AM05 run on ScPd₅Zn₄ (110) surface in P4/mmm, 9.0 Å thin film finished: N(E) within ~0.2 eV of EF = 0.344 states/eV per atom
HSE06 run on MnAs₂F₁₂, neutral vacant F site (VF) (site 5 of 6) in a sheet, periodic cell with 45 atoms (remark: doubtful) finished: CBM depth below vacuum = 7.8 eV
PBEsol run on HfTa₂NbC₄ in R3m, Pb dopant on a Hf site (PbHf), 1 of 4 replaced finished: N(E) within ~0.4 eV of EF = 0.322 states/eV per atom
r²SCAN run on Ca₄PoTe₃ in Pm-3m finished: orientationally averaged effective hole mass (harmonic average) = 0.326 m_e, arithmetic mean of the Voigt and Reuss shear moduli = 25.48 GPa, VRH-averaged elastic modulus E = 62.72 GPa, alloy formation enthalpy from the Fm-3m parent compounds CaPo and CaTe = 3.807 meV atom⁻¹, ν (Hill average) = 0.231, longitudinal wave speed cL in a polycrystal = 3.934 km/s